First-principles data

We ran hybrid DFT (HSE06) on a (001) slab of MgBi2 [C2/m] (8.6 Å film) (remark: doubtful: it includes the strain energy of another functional's geometry) and found that its surface energy is 0.22 J/m2.